DFT results

rev-vdW-DF2 gives SnHfMoS6 in P3m1 a volume of 20.7 Å³ per atom.
r²SCAN gives Co4RhNiAl6 in Imm2 a net magnetic moment of 0.19 μB per atom.
PBEsol gives InGa2Al3N6 in P3m1 a lattice constant a of 3.198 Å, a lattice constant c of 15.65 Å, a density of 5.021 g/cm³, a mean distance to the nearest neighbour of 1.925 Å, a shortest distance from In to its first shell of neighbours of 2.065 Å and a longest distance from In to its first shell of neighbours of 2.174 Å.
GW (G0W0@HSE06) predicts that C6H4F8N2O6 in P-1 has a computed smallest direct gap of 9.706 eV.